Computed values

formula  symmetry  functional  result
NaYCu2O4  P4/mmm  DFT (r2SCAN)  formation energy -1.89 eV per atom
Ba<sub>2</sub>BrN  R-3m  DD-r2SCANH with spin-orbit coupling  excess of the least direct gap over the band gap by DD-r2SCANH 0.00 eV